- TiPdAu (Cmme), 2 + 2 superlattice: vdW-DF-cx (remark: doubtful: it includes the strain energy of another functional's geometry) ΔH$_f$ -0.59 eV per atom
- Mg$_2$LiY (P4/mmm, No. 123), periodic 2/2 multilayer: DFT (PBEsol) ΔH$_f$ -0.06 eV per atom
- TiCoGe (Pnma, No. 62): optPBE-vdW (remark: doubtful: it includes the strain energy of another functional's geometry) ΔH$_f$ -0.58 eV per atom
- Hg2SnGeAs2P2 (P-4), 2 + 2 superlattice: r2SCAN meta-GGA ΔH$_f$ 0.00 eV per atom
- BaZrAs2 (P63/mmc): SevenNet-0 (machine-learned potential) ΔH$_f$ -1.10 eV per atom
- BaSrNi$_2$Zn$_2$Si$_2$Ge$_2$ (P2, No. 3), periodic 2/2 multilayer: HSE06 hybrid DFT ΔH$_f$ -0.36 eV per atom
- TiTcNiAl (F-43m, No. 216): DFT (PBEsol) ΔH$_f$ -0.54 eV per atom
- Co2ZrSi2 (I4/mmm): DFT (PBEsol) ΔH$_f$ -0.89 eV per atom
- NiSiGe (P4/mmm, No. 123), periodic 2/2 multilayer: DFT-LDA ΔH$_f$ -0.35 eV per atom
- MgZnPd6Cu4 (P-3m1), 2 + 2 superlattice: SevenNet-l3i5 (machine-learned potential) ΔH$_f$ -0.35 eV per atom
- Ir$_4$In$_3$Pb$_3$ (P2/c, No. 13), periodic 2/2 multilayer: HSE06 hybrid DFT ΔH$_f$ -0.02 eV per atom
- SrLiSbTe$_3$ (P2$_1$/m, No. 11): r2SCAN meta-GGA ΔH$_f$ -0.97 eV per atom
- Y$_2$NiRh (Pmmn, No. 59), periodic 2/2 multilayer: SevenNet-0 (machine-learned potential) ΔH$_f$ -0.56 eV per atom
- ZrI$_2$Cl (Ama2, No. 40): vdW-DF (remark: doubtful: it includes the strain energy of another functional's geometry) ΔH$_f$ -1.59 eV per atom
- MgNd$_2$CoCd (P4/mmm, No. 123): PET-OMat-S (machine-learned potential) ΔH$_f$ -0.07 eV per atom
- InCl (Fm-3m, No. 225): DFT (PBEsol) ΔH$_f$ -0.76 eV per atom [measured: InCl (cubic, P213): formation enthalpy -186.2 kJ/mol (298 K)]
- BaPbTi$_2$S$_6$ (P4/mmm, No. 123), periodic 2/2 multilayer: DFT (PBEsol) ΔH$_f$ -1.28 eV per atom
- WPtPd (Imm2, No. 44): RPA@r2SCAN ΔH$_f$ -0.25 eV per atom
- Fe$_3$Ge (Fm-3m, No. 225): PET-OMat-S (machine-learned potential) ΔH$_f$ -0.10 eV per atom
- BaAlSnH (P3m1, No. 156): PET-MAD-S 1.6 (machine-learned potential) ΔH$_f$ -0.61 eV per atom
- USbSe (P4/nmm, No. 129): DFT (PBEsol) ΔH$_f$ -0.73 eV per atom
- LaBr$_2$I (P2$_1$/m, No. 11): DFT (PBEsol) ΔH$_f$ -2.06 eV per atom
- B1 NbC: RPA@r2SCAN ΔH$_f$ -0.65 eV per atom [measured: formation enthalpy -33.2 kcal/mol (298 K)]
- ScCo$_2$Al$_2$ (I4/mmm, No. 139): HSE06 hybrid DFT (remark: doubtful: it includes the strain energy of another functional's geometry) ΔH$_f$ -0.16 eV per atom
- Ag$_2$AlGaO$_4$ (R-3m, No. 166), periodic 2/2 multilayer: DFT (PBEsol) ΔH$_f$ -1.65 eV per atom
- Nb$_2$Cd$_3$Ir$_3$ (R-3m, No. 166), periodic 1/1 multilayer: DFT (PBEsol) ΔH$_f$ 0.07 eV per atom
- MgHfZrIn (Pmma, No. 51), periodic 1/1 multilayer: DFT (PBEsol) ΔH$_f$ -0.15 eV per atom
- Pt$_6$AgAu (P4/mmm, No. 123), periodic 1/1 multilayer: LAK ΔH$_f$ 0.02 eV per atom
- AlGaSnBi$_2$ (P4/nmm, No. 129), periodic 1/1 multilayer: r2SCAN meta-GGA (remark: doubtful: this method may have relaxed the cell to another structure than the given one) ΔH$_f$ 0.21 eV per atom
- ZrTiIr$_4$Cu$_2$ (P4/mmm, No. 123), periodic 1/1 multilayer: vdW-DF-cx (remark: doubtful: it includes the strain energy of another functional's geometry) ΔH$_f$ -0.55 eV per atom
- MoFePt$_2$ (P4/mmm, No. 123): DFT-LDA ΔH$_f$ -0.26 eV per atom
- In$_2$GaAlAs$_4$ (Cm, No. 8): DFT (PBEsol) ΔH$_f$ -0.26 eV per atom